{"compound": "KMnS2 (001) surface", "space_group": "C2/c, No. 15", "system": "4.9 Å slab", "method": "DFT (PBE)", "calculated band gap [eV]": 0.95}